Computed values

* La₂O₂Se [P-3m1, no. 164], n-type carriers: HSE06 + spin-orbit coupling S (900 K, doping 1e+18 cm⁻³) -703 μV/K, S (900 K, doping 1e+19 cm⁻³) -505 μV/K, S (900 K, doping 1e+20 cm⁻³) -312 μV/K, S (900 K, doping 1e+21 cm⁻³) -148 μV/K
* chalcopyrite As₂BeSn, mobile holes (h⁺): r²SCAN + spin-orbit coupling (remark: The undoped crystal's own electrons and holes change the coefficient by 10 μV/K or more up to 10¹⁸ per cm³ at 900 K, and the second set's often at heavier doping and lower temperature too. Those values hang on the gap, and on giving electrons and holes the same relaxation time. r2SCAN usually makes a gap too narrow. HSE06 gives these bands a gap of 1.22 eV) S (900 K, doping 1e+18 cm⁻³) 520 μV/K, S (900 K, doping 1e+19 cm⁻³) 412 μV/K, S (900 K, doping 1e+20 cm⁻³) 231 μV/K, S (900 K, doping 1e+21 cm⁻³) 99 μV/K
* Na3MgHP2O8 [P-1], holes: HSE06 + spin-orbit coupling S (900 K, doping 1e+18 cm⁻³) 818 μV/K, S (900 K, doping 1e+19 cm⁻³) 619 μV/K, S (900 K, doping 1e+20 cm⁻³) 421 μV/K, S (900 K, doping 1e+21 cm⁻³) 225 μV/K
* B₂CaGeO₆ [R-3, no. 148], mobile holes (h⁺): r²SCAN + spin-orbit coupling S (900 K, doping 1e+18 cm⁻³) 902 μV/K, S (900 K, doping 1e+19 cm⁻³) 704 μV/K, S (900 K, doping 1e+20 cm⁻³) 506 μV/K, S (900 K, doping 1e+21 cm⁻³) 308 μV/K
* Se₂Te [C2, no. 5], mobile holes (h⁺): r²SCAN + spin-orbit coupling (remark: The undoped crystal's own electrons and holes change the coefficient by 10 μV/K or more up to 10¹⁹ per cm³ at 900 K, and the second set's often at heavier doping and lower temperature too. Those values hang on the gap, and on giving electrons and holes the same relaxation time. r2SCAN usually makes a gap too narrow. HSE06 gives these bands a gap of 1.05 eV) S (900 K, doping 1e+18 cm⁻³) 236 μV/K, S (900 K, doping 1e+19 cm⁻³) 485 μV/K, S (900 K, doping 1e+20 cm⁻³) 310 μV/K, S (900 K, doping 1e+21 cm⁻³) 128 μV/K
* half-Heusler NiSnTh, n-type carriers: r²SCAN + spin-orbit coupling (remark: The undoped crystal's own electrons and holes change the coefficient by 10 μV/K or more up to 10¹⁹ per cm³ at 300 K, up to 10²⁰ at 600 K and up to 10²⁰ at 900 K, and the second set's often at heavier doping and lower temperature too. Those values hang on the gap, and on giving electrons and holes the same relaxation time. HSE06 gives these bands a gap of 0.20 eV) S (900 K, doping 1e+18 cm⁻³) -28 μV/K, S (900 K, doping 1e+19 cm⁻³) -40 μV/K, S (900 K, doping 1e+20 cm⁻³) -132 μV/K, S (900 K, doping 1e+21 cm⁻³) -137 μV/K
* ordered Ba₀.₂Sr₀.₈S [Immm, no. 71], mobile holes (h⁺): r²SCAN + spin-orbit coupling S (900 K, doping 1e+18 cm⁻³) 761 μV/K, S (900 K, doping 1e+19 cm⁻³) 563 μV/K, S (900 K, doping 1e+20 cm⁻³) 366 μV/K, S (900 K, doping 1e+21 cm⁻³) 179 μV/K
* zinc-blende AlSb, mobile holes (h⁺): HSE06 + spin-orbit coupling S (900 K, doping 1e+18 cm⁻³) 594 μV/K, S (900 K, doping 1e+19 cm⁻³) 397 μV/K, S (900 K, doping 1e+20 cm⁻³) 212 μV/K, S (900 K, doping 1e+21 cm⁻³) 87 μV/K
* rock-salt LaN, n-type carriers: HSE06 + spin-orbit coupling S (900 K, doping 1e+18 cm⁻³) -239 μV/K, S (900 K, doping 1e+19 cm⁻³) -366 μV/K, S (900 K, doping 1e+20 cm⁻³) -210 μV/K, S (900 K, doping 1e+21 cm⁻³) -73 μV/K
* CrO₆Y₂ [C2/c, no. 15], n-type carriers: r²SCAN + spin-orbit coupling (remark: The electrons are so heavy that they may hop rather than move in bands, which the calculation assumes) S (900 K, doping 1e+18 cm⁻³) -860 μV/K, S (900 K, doping 1e+19 cm⁻³) -661 μV/K, S (900 K, doping 1e+20 cm⁻³) -463 μV/K, S (900 K, doping 1e+21 cm⁻³) -268 μV/K
* Ca₂GeS₃ [Immm, no. 71], n-type carriers: HSE06 + spin-orbit coupling S (900 K, doping 1e+18 cm⁻³) -648 μV/K, S (900 K, doping 1e+19 cm⁻³) -450 μV/K, S (900 K, doping 1e+20 cm⁻³) -256 μV/K, S (900 K, doping 1e+21 cm⁻³) -91 μV/K
* BaCdGe [P6₃/mmc, no. 194], n-type carriers: HSE06 + spin-orbit coupling S (900 K, doping 1e+18 cm⁻³) 6 μV/K, S (900 K, doping 1e+19 cm⁻³) 2 μV/K, S (900 K, doping 1e+20 cm⁻³) -33 μV/K, S (900 K, doping 1e+21 cm⁻³) -108 μV/K
* LaNO₄ [Pcca, no. 54], n-type carriers: r²SCAN + spin-orbit coupling (remark: The electrons are so heavy that they may hop rather than move in bands, which the calculation assumes) S (900 K, doping 1e+18 cm⁻³) -848 μV/K, S (900 K, doping 1e+19 cm⁻³) -649 μV/K, S (900 K, doping 1e+20 cm⁻³) -451 μV/K, S (900 K, doping 1e+21 cm⁻³) -251 μV/K
* MgHfN2 [I41/amd], electrons: r²SCAN + spin-orbit coupling S (900 K, doping 1e+18 cm⁻³) -509 μV/K, S (900 K, doping 1e+19 cm⁻³) -315 μV/K, S (900 K, doping 1e+20 cm⁻³) -138 μV/K
* BaNaP [P-62m, no. 189], n-type carriers: r²SCAN + spin-orbit coupling S (900 K, doping 1e+18 cm⁻³) -560 μV/K, S (900 K, doping 1e+19 cm⁻³) -364 μV/K, S (900 K, doping 1e+20 cm⁻³) -181 μV/K, S (900 K, doping 1e+21 cm⁻³) -63 μV/K
* CaP₂Ru₂ [I4/mmm, no. 139], mobile holes (h⁺): r²SCAN + spin-orbit coupling (remark: The undoped crystal's own electrons and holes change the coefficient by 10 μV/K or more up to 10²¹ per cm³ at 300 K, up to 10²¹ at 600 K and up to 10²¹ at 900 K, and the second set's often at heavier doping and lower temperature too. Those values, of which some even have their sign reversed, hang on the overlap, and on giving electrons and holes the same relaxation time. r2SCAN can close a real gap. HSE06 gives these bands no gap) S (900 K, doping 1e+18 cm⁻³) -2 μV/K, S (900 K, doping 1e+19 cm⁻³) -2 μV/K, S (900 K, doping 1e+20 cm⁻³) -2 μV/K, S (900 K, doping 1e+21 cm⁻³) -2 μV/K
* InAlP2 [I-42d], electrons: r²SCAN + spin-orbit coupling S (900 K, doping 1e+18 cm⁻³) -632 μV/K, S (900 K, doping 1e+19 cm⁻³) -436 μV/K, S (900 K, doping 1e+20 cm⁻³) -256 μV/K, S (900 K, doping 1e+21 cm⁻³) -126 μV/K
* F₆PdZn [R-3, no. 148], mobile holes (h⁺): r²SCAN + spin-orbit coupling S (900 K, doping 1e+18 cm⁻³) 856 μV/K, S (900 K, doping 1e+19 cm⁻³) 657 μV/K, S (900 K, doping 1e+20 cm⁻³) 459 μV/K, S (900 K, doping 1e+21 cm⁻³) 260 μV/K
* AlH₆K₂Li [R-3m, no. 166], n-type carriers: r²SCAN + spin-orbit coupling S (900 K, doping 1e+18 cm⁻³) -537 μV/K, S (900 K, doping 1e+19 cm⁻³) -340 μV/K, S (900 K, doping 1e+20 cm⁻³) -158 μV/K
* Ba₃Ga₃O₁₄Si₂Ta [P321, no. 150], mobile holes (h⁺): HSE06 + spin-orbit coupling S (900 K, doping 1e+18 cm⁻³) 811 μV/K, S (900 K, doping 1e+19 cm⁻³) 613 μV/K, S (900 K, doping 1e+20 cm⁻³) 415 μV/K, S (900 K, doping 1e+21 cm⁻³) 218 μV/K
* Na2S2O8 [P-1], electrons: HSE06 + spin-orbit coupling (remark: The electrons are so heavy that they may hop rather than move in bands, which the calculation assumes) S (900 K, doping 1e+18 cm⁻³) -802 μV/K, S (900 K, doping 1e+19 cm⁻³) -604 μV/K, S (900 K, doping 1e+20 cm⁻³) -405 μV/K, S (900 K, doping 1e+21 cm⁻³) -202 μV/K
* Ba₄BiInO₈ [Cmmm, no. 65], n-type carriers: r²SCAN + spin-orbit coupling S (900 K, doping 1e+18 cm⁻³) -578 μV/K, S (900 K, doping 1e+19 cm⁻³) -382 μV/K, S (900 K, doping 1e+20 cm⁻³) -197 μV/K, S (900 K, doping 1e+21 cm⁻³) -76 μV/K
* YF3 [P-3c1], electrons: HSE06 + spin-orbit coupling (remark: The electrons are so heavy that they may hop rather than move in bands, which the calculation assumes) S (900 K, doping 1e+18 cm⁻³) -853 μV/K, S (900 K, doping 1e+19 cm⁻³) -655 μV/K, S (900 K, doping 1e+20 cm⁻³) -456 μV/K, S (900 K, doping 1e+21 cm⁻³) -256 μV/K
* ZnGaAlTe4 [I-4], holes: HSE06 + spin-orbit coupling S (900 K, doping 1e+18 cm⁻³) 636 μV/K, S (900 K, doping 1e+19 cm⁻³) 438 μV/K, S (900 K, doping 1e+20 cm⁻³) 248 μV/K, S (900 K, doping 1e+21 cm⁻³) 98 μV/K
* La2MoO6 [I-42m], electrons: r²SCAN + spin-orbit coupling S (900 K, doping 1e+18 cm⁻³) -850 μV/K, S (900 K, doping 1e+19 cm⁻³) -652 μV/K, S (900 K, doping 1e+20 cm⁻³) -453 μV/K, S (900 K, doping 1e+21 cm⁻³) -253 μV/K
* Bi₅CuS₈ [C2, no. 5], mobile holes (h⁺): r²SCAN + spin-orbit coupling (remark: The undoped crystal's own electrons and holes change the coefficient by 10 μV/K or more up to 10²⁰ per cm³ at 300 K, up to 10²⁰ at 600 K and up to 10²¹ at 900 K, and the second set's often at heavier doping and lower temperature too. Those values, of which some even have their sign reversed, hang on the overlap, and on giving electrons and holes the same relaxation time. r2SCAN can close a real gap. HSE06 gives these bands a gap of 0.32 eV) S (900 K, doping 1e+18 cm⁻³) -22 μV/K, S (900 K, doping 1e+19 cm⁻³) -18 μV/K, S (900 K, doping 1e+20 cm⁻³) 31 μV/K, S (900 K, doping 1e+21 cm⁻³) 88 μV/K
* antifluorite K2PtCl6 [Fm-3m], electrons: HSE06 + spin-orbit coupling S (900 K, doping 1e+18 cm⁻³) -671 μV/K, S (900 K, doping 1e+19 cm⁻³) -473 μV/K, S (900 K, doping 1e+20 cm⁻³) -278 μV/K, S (900 K, doping 1e+21 cm⁻³) -104 μV/K
* lithium niobite (LiNbO₂), mobile holes (h⁺): HSE06 + spin-orbit coupling S (900 K, doping 1e+18 cm⁻³) 611 μV/K, S (900 K, doping 1e+19 cm⁻³) 414 μV/K, S (900 K, doping 1e+20 cm⁻³) 224 μV/K, S (900 K, doping 1e+21 cm⁻³) 91 μV/K
* Cu₄S₄Ti [I-42m, no. 121], mobile holes (h⁺): HSE06 + spin-orbit coupling S (900 K, doping 1e+18 cm⁻³) 811 μV/K, S (900 K, doping 1e+19 cm⁻³) 613 μV/K, S (900 K, doping 1e+20 cm⁻³) 415 μV/K, S (900 K, doping 1e+21 cm⁻³) 223 μV/K
* zinc-blende BeSe [F-43m], holes: r²SCAN + spin-orbit coupling S (900 K, doping 1e+18 cm⁻³) 661 μV/K, S (900 K, doping 1e+19 cm⁻³) 464 μV/K, S (900 K, doping 1e+20 cm⁻³) 273 μV/K, S (900 K, doping 1e+21 cm⁻³) 122 μV/K
* FO₃PRb₂ [Pnma, no. 62], n-type carriers: r²SCAN + spin-orbit coupling S (900 K, doping 1e+18 cm⁻³) -544 μV/K, S (900 K, doping 1e+19 cm⁻³) -348 μV/K, S (900 K, doping 1e+20 cm⁻³) -164 μV/K
* BrCuH₆N₂ [C2/c, no. 15], mobile holes (h⁺): r²SCAN + spin-orbit coupling S (900 K, doping 1e+18 cm⁻³) 724 μV/K, S (900 K, doping 1e+19 cm⁻³) 526 μV/K, S (900 K, doping 1e+20 cm⁻³) 328 μV/K, S (900 K, doping 1e+21 cm⁻³) 132 μV/K